{"compound": "B4 ZnO", "system": "defect pair of a zinc vacancy and a fluorine-for-oxygen substitution (V_Zn–F_O), charge +1, spin 1, about Cs symmetry, nucleus: Zn with 4 O at 1.94 to 2.01 Å, 2.01 Å from the atom with the most spin, mean of 2 alike, the lower in isotropic coupling's size of 2 such", "method": "DD-PBE0 on HSE06 geometries", "remark": "the isotropic part lacks core polarization", "⁶⁷Zn isotropic hyperfine interaction A_iso [MHz]": -9.49, "⁶⁷Zn anisotropic hyperfine constant b (A∥ = a + 2b) [MHz]": 1.20}